PBEsol run on Ga1 Mn6 V5 (space group No. 12), substitutional Ta impurity at the vanadium site (site 2 of 3), 1-in-10 replacement (remark: doubtful: it relaxed to a cell whose proportions differ from the given one's by over 8%) finished: substitution energy E_sub = 0.38 eV
HSE06 run on Al2 Ga1 N6 Sc3 (space group No. 156), substitutional P impurity at the N site (site 6 of 6), 1-in-18 replacement finished: substitution energy E_sub = 1.44 eV
HSE06 run on silver(I) nitrate (space group No. 18), substitutional Cd impurity at the Ag site, 1-in-8 replacement (remark: doubtful: it includes the strain energy of another functional's geometry) finished: substitution energy E_sub = 0.40 eV
TM run on 4H-silicon carbide (space group No. 186), substitutional Cl impurity at the C site (site 1 of 2), 1-in-16 replacement finished: substitution energy E_sub = 4.33 eV
MACE-MPA-0 (machine-learned potential) run on Ca3 Ga9 Zn2 (space group No. 12), substitutional Zr impurity at the Ca site (12-fold site), 1-in-6 replacement finished: substitution energy E_sub = 0.86 eV
PBEsol run on PdCr2Te4 (space group I41/amd), Pb substituting for Cr, 1 in 8 finished: substitution energy E_sub = 0.41 eV
r2SCAN run on Ir1 La1 Sr1 (space group No. 156), substitutional Gd impurity at the La site, 1-in-9 replacement finished: substitution energy E_sub = 0.33 eV
MACE-MPA-0 (machine-learned potential) run on In1 Ir4 Se8 (space group No. 119), substitutional Pt impurity at the Ir site, 1-in-8 replacement finished: substitution energy E_sub = -0.25 eV